Task: estimate the one-shot HSE06 on r2SCAN+rVV10 orbitals and geometries result for a free-standing (10-10) film of 6 cation layers cut from wurtzite (P63mc) GaN (2×1 cell, bare, doped with 1 Sc for Ga per 33 Å² cell, dopants in the outermost cation layer) (remark: not checked against measurements).
Answer: solution energy (taking up rock-salt ScN and giving off wurtzite GaN) 0.703 eV per Sc

Task: estimate the PBEsol on r2SCAN+rVV10 geometries result for an isolated slab with 6 metal-atom layers built from bulk P21/c ZrO2 in the (-111) orientation (bare, doped with 2 Sc for Zr and 1 O vacancy per 44 Å² cell, dopants in the outermost cation layer) (remark: not checked against measurements).
Answer: E_sol, Sc from bixbyite Sc2O3, monoclinic ZrO2 given off 0.145 eV per Sc and doping-induced change in the vacuum level difference (dopant-side surface minus opposite surface) -0.69 eV